Computed values

| formula | case | theory | remark | result |
|---|---|---|---|---|
| gas-phase dissociative electron attachment e⁻ + GaMeBr → GaBr⁻ + CH3 | - | PBE0-D3(BJ)//ωB97X-D3(BJ) | not checked against measurements | thermochemical onset at 0 K 0.54 eV |
| isolated system of one neutral aluminum atom and one neutral krypton atom | state: lowest found, energy reference: free atoms | scalar-relativistic ωB97M-V | not checked against measurements | energy relative to the separated atoms at R = 0.2 Å 8892.5 eV; energy relative to the separated atoms at R = 0.25 Å 5556.5 eV; energy relative to the separated atoms at R = 0.3 Å 3622.4 eV; energy relative to the separated atoms at R = 0.35 Å 2467.3 eV; energy relative to the separated atoms at R = 0.4 Å 1754.7 eV; energy relative to the separated atoms at R = 0.45 Å 1295.7 eV |
| monoclinic hafnium oxide | beryllium replacing hafnium, spin-polarized, total moment 1 μB at charge state -1 and 0 μB at charge state -2 | HSE | it has rearranged away from the named sites; one charge is never the lowest (negative U) | ε(−/2−) − E_v 0.97 eV; E_c − ε(−/2−) 4.75 eV |
| monoclinic zirconia | tungsten interstitial, μ_i = μ_i(pure element) for every species | r2SCAN with HSE06 band edges | a lower state may be missing; not checked against measurements | formation energy for E_F in the middle of the band gap 3.51 eV; energetically most favorable charge state, Fermi level halfway between VBM and CBM 3 e |
| gaseous HfCpH2 | name: (cyclopentadienyl)dihydridohafnium | ωB97M-V//ωB97X-D3(BJ) | not checked against measurements | vertical ionization potential 6.61 eV; adiabatic ionisation potential (AIP) 6.32 eV; E(neutral) − E(anion) with both at the neutral equilibrium geometry 0.23 eV |
| the reaction Ru(C6H6)(chd)* → Ru(cyclo[CCHCHCHCHCH])(chd)* + H* on Ru(0001) precovered with 7.5 H per nm² | 1.59 nm² cell, chd: 1,3-cyclohexadiene | harmonic transition-state theory on r2SCAN+rVV10//rev-vdW-DF2 | the same calculation in rev-vdW-DF2 missed its lab check on clean surfaces' barriers; any barrier to entering the layer is left out; may be too fast, as any rise to the separated fragments isn't counted | log10 of the reactive sticking probability at 300 °C, assuming no blocking by the layer 0.0 |
| body-centered cubic tantalum | diffusion of the Al_Ta-V_Ta complex, path: the lowest for long-range travel | RPBE | - | diffusion energy barrier 0.80 eV |
| gas-phase reaction InF3(NH3) → InF3 + NH3 | - | a collision-limit estimate on CCSD(T)//PBE0-D3(BJ) | not checked against measurements | upper-bound log10 k(p→∞) at 200 °C, with k in s⁻¹ 1.5; upper-bound log10 k(p→∞) at 300 °C, with k in s⁻¹ 4.2; upper-bound log10 k(p→∞) at 400 °C, with k in s⁻¹ 6.1 |
| gaseous ZrO(OH)⁻ | singlet, anion of: hydroxooxozirconium | ωB97X-D3(BJ) | - | zero-point energy 0.405 eV |
| aqueous hydrolysis of the silicon model compound Si(OH)3-SiH3 at the Si-Si bond | 1 further explicit water, in pure water, associative path | PBE0-D3(BJ)/SMD//B3LYP-D4 | this method missed its lab check; in ωB97M-V/SMD it lies below a neighboring minimum, so is no barrier from that side | first transition-state free energy referenced to the reactants at infinite separation (silicon–oxygen bond formation, 25 °C) 68.0 kJ/mol |
| zinc blende AlN with Zn on 25% of the cation sites and V on 12.5% of the cation sites | stress-free, one quasi-random Al30Zn12V6N48 cell | LDA | not checked against measurements | energy difference from the wurtzite phase, E − E_wurtzite 31.8 meV per formula unit |
| Ag in place of one Mo atom 1.1 Å below the Si-terminated tetragonal MoSi2(112) surface | - | rev-vdW-DF2 | metastable, as a structure with a displaced host atom lies lower | h_Ag above the clean-surface top atomic plane -1.13 Å; Δr(Ag) relative to the lattice site 0.07 Å; r(Ag–nearest Si) 2.65 Å; r(Ag–nearest Mo) 3.19 Å; AIM atomic charge q_Ag -0.35 e; maximum displacement of the host atoms 0.44 Å |
| Ge–F cleavage reaction of Ge(OH)3-F with OH⁻ in water | with 3 extra explicit water molecules and 1 M etchant, via an associative route | ωB97M-V/C-PCM//B3LYP-D4 | this method missed its lab check | ΔG(separated reactants → reactant complex) at 25 °C -30.5 kJ/mol; free energy of TS1 with respect to the isolated reactants at 25 °C (Ge–O formation with 2 H transfers) -8.8 kJ/mol; relative Gibbs energy of the intermediate adduct (25 °C, separated reactants taken as zero) -66.2 kJ/mol; relative free energy of TS2 at 25 °C (Ge-F cleavage, separated reactants taken as zero) -45.2 kJ/mol; relative Gibbs energy of the post-reaction complex (25 °C, separated reactants as zero) -57.4 kJ/mol |
| gas-phase reaction HfI4 + B(OH)(OSiH3)2 → Hf(OB(OSiH3)2)I3 + HI | second reactant: a molecular model of boron's hydroxyl; surface modeled: silica | PBE0-D3(BJ)//ωB97X-D3(BJ) | not checked against measurements; the new group bends back onto the metal, which a surface may not allow | enthalpy change from reactants to products at 298 K -5.0 kJ/mol |
| amorphous SiO2 with 4.1 F per nm² | surface Si atom (bonded to F and 3 O; 1.6 Å below the surface's top heavy atom; one of 4 alike) | r2SCAN on r2SCAN+rVV10 geometries | one small patch, and a learned potential made the glass; the surface is metastable, as it has a lower form | Si Bader charge (ground state) 3.25 e; Si Bader charge (core-hole state, incl. hole charge) 3.55 e; difference between the highest and lowest initial-state Si 2p3/2 shifts of like atoms 0.20 eV |
| oxygen vacancy in amorphous In–Ga–O (In:Ga = 3:1) | mean value over samples | r2SCAN + transition-state theory | a learned potential made the glass; not checked against measurements | effective activation energy of defect diffusion, charge state +2, 100 to 400 °C 1.39 eV |
| bare Mo(110) | F atom (bonded to W, and to 2 Mo of the surface; one of 2 alike) of intact adsorbed WF6, coverage 0.89 per nm² | RPBE ΔSCF on r2SCAN+rVV10 geometries | its lab check passed, but had no case like this; partly dissociated, with a bond stretched by over 18%; at best metastable, as a reacted form is lower | F 1s core-level binding energy (CLBE, Fermi-level reference, aligned to one measured peak) 684.12 eV |
| H interstitial near the Si(001) interface with Si4O5N2 | 5.5 Å into the Si from interface 1, bonded to 2 Si at charge +1, bonded to 1 Si at charge -1 | TASK | one site in one model; shallow levels aren't counted; its depth differs with its charge | ground-state charge state in the p-type limit (E_F at the Si VBM) 1 e; defect charge state with the Fermi level at the Si conduction band edge -1 e |
| gas-phase reaction SnMe3F → SnMe2F + Me | - | r2SCAN-D4//PBE0-D3(BJ) | - | bond dissociation enthalpy (BDE) at 298 K 264.0 kJ/mol |
| GaF3(01-12) slab with one more GaF3 unit | reaction Ga* + 3 F* + Hacac(g) → GaF2(acac)(g) + HF(g) at the added Ga atom (originally bonded to 6 F), cell area 2.01 nm² | rev-vdW-DF2//r2SCAN+rVV10 | r2SCAN+rVV10 missed its lab check on which materials etch | overall reaction energy per removed atom 1.25 eV |
| gas-phase dissociative electron attachment e⁻ + ZnMe(OPh) → ZnMe⁻ + OPh | - | ωB97M-V//ωB97X-D3(BJ) | not checked against measurements | thermochemical onset at 0 K 2.36 eV |
| a-InGaZnO4 obtained at a quenching rate of 270 K ps⁻¹ | O atom (neighbours Ga at 1.78 Å (which has 4 O), Ga at 1.95 Å (5 O), Ga at 1.96 Å (5 O)), quenched, defect-free, sample ID 7 | HSE06 ΔSCF on r2SCAN geometries | not checked against measurements; a learned potential made the glass | O 1s binding energy relative to the average for oxygen in the defect-free film -0.12 eV |
| β-Si3N4(0001) surface with OH and NH densities of 6.0 and 6.0 nm⁻², respectively | reaction O-H* + Ru(PhEt)(Et-chd) → O-Ru(PhEt)(Et-chd·H)* (Ru(PhEt)(Et-chd) = (1-ethyl-1,4-cyclohexadiene)(ethylbenzene)ruthenium), A = 1.50 nm², P = 10 Pa | transition-state theory on ωB97M-V//r2SCAN+rVV10 | r2SCAN+rVV10 missed its lab check on sticking probabilities; a lower path may exist; the product can fall back, so it assumes a further step that takes 1 s; the slab has a lower form | log10 of the site-normalized net reaction rate in s⁻¹ at 150 °C, with competing channels neglected -12.2; log10 of the site-normalized net reaction rate in s⁻¹ at 250 °C, with competing channels neglected -13.0; log10 of the site-normalized net reaction rate in s⁻¹ at 350 °C, with competing channels neglected -13.5; log10 of the site-normalized net reaction rate in s⁻¹ at 450 °C, with competing channels neglected -13.9 |
| gas-phase reaction Ge(SiH3)4 → Ge(SiH3)3 + SiH3 | - | PBE0-D3(BJ) | - | bond dissociation enthalpy (BDE) at 298 K 285.0 kJ/mol; entropy of reaction at 298 K and 1 bar 176 J/(mol K) |
| clean Ti(0001) slab | etch step CHF3(g) → CHF (on 3 Ti) + 2 F (each on 3 Ti) (CHF3 breaking its C-F bond), cell area 1.19 nm² | transition-state theory on r2SCAN+rVV10 | not checked against measurements; r2SCAN+rVV10's magnetism here may be an artefact | log10 r (r in s⁻¹ per free site) from the gas phase at 1 Torr, 25 °C -4.9; log10 r (r in s⁻¹ per free site) from the gas phase at 1 Torr, 250 °C -1.6; log10 r (r in s⁻¹ per free site) from the gas phase at 1 Torr, 600 °C 0.4; log10 of the first-order rate constant in s⁻¹ for reaction of the adsorbed reactant at 25 °C 2.6; log10 of the first-order rate constant in s⁻¹ for reaction of the adsorbed reactant at 250 °C 6.8 |
| polar orthorhombic (Pca21) Hf0.5Zr0.5O2 with Mg on 3.12% of the cation sites and compensating vacancies on 1.56% of the O sites | stress-free, one quasi-random Zr16Hf15MgO63 cell | r²SCAN | not checked against measurements | Hill bulk modulus, B_H 206 GPa; shear modulus (Voigt–Reuss–Hill average) 105 GPa |
| Pca2₁ ZrO2 with 12.5% Bi on cation sites, compensated by vacancies on 3.12% of O sites | unstressed, one Zr28Bi4O62 special quasi-random structure, single-domain, long axis labelled 1, positive 3 along the polarization relative to the fluorite parent phase | GGA-PBEsol | not checked against measurements | elastic stiffness C11 272 GPa; elastic stiffness C22 298 GPa; elastic stiffness C33 301 GPa; elastic stiffness C23 103 GPa; elastic stiffness C13 88 GPa; elastic stiffness C12 110 GPa |
| gaseous MoFCl2 | name: dichlorofluoromolybdenum | ωB97M-V without VV10//ωB97X-D3(BJ) | not checked against measurements | rotationally averaged electronic polarisability in the static limit 9.93 Å3 |
| unsaturated bond on a Ge atom bonded to three other Ge atoms, close to the interface of GeO2 on Ge(001) | 1.5 Å into the Ge from interface 2, total charge 0, reaction: Ge-H → bare Ge + H in a nearby bond | r²SCAN | one path at one site in one model; only H's modes are counted; not checked against measurements | ZPE correction to the forward barrier (H) -0.058 eV; forward-barrier shift from zero-point motion with deuterium -0.041 eV; zero-point vibrational energy correction to the reverse activation barrier, ordinary hydrogen (¹H) -0.039 eV; zero-point energy correction to the reverse barrier for deuterium -0.027 eV; ΔZPE of reaction for H -0.020 eV; ΔE_ZPE (reaction, D) -0.014 eV |
| amorphous In-Zn oxide (In:Zn = 1:1) | O atom (bonded to 1 In and 2 Zn at 1.90 to 2.08 Å), defect-free, quenched sample 4 | HSE06 on r2SCAN geometries | such values missed their lab check; a learned potential made the glass | ¹⁷O NMR quadrupolar coupling parameter C_Q 4.40 MHz |
| amorphous Ga-Zn-O with Ga:Zn = 1:5 | O atom (of a hydroxyl; neighbours Ga at 1.89 Å (which has 4 O), Zn at 1.96 Å (4 O); H at 0.988 Å; 0.99 Å from the defect) at interstitial H (charge +1; as a hydroxyl; nearest metals Ga at 2.3 Å, Zn at 2.6 Å, Ga at 2.7 Å, Zn at 2.9 Å and Zn at 3.1 Å) | r2SCAN ΔSCF | a learned potential made the glass; without the cell's charged background, about 0.2 eV higher per unit of positive charge | O 1s binding energy relative to the average for oxygen in the defect-free film 1.07 eV |
| initially bare Cu(111), after adsorbing 9.1 N per nm² | removal of one surface atom as Cu(g), 0.66 nm² cell | rev-vdW-DF2//r2SCAN+rVV10 | not checked against measurements; a rebuilt layer, which a real surface needn't reach; an upper bound; r2SCAN+rVV10's magnetism here may be an artefact | minimum removal energy over the sites sampled, any ligands coming from the surface 3.84 eV |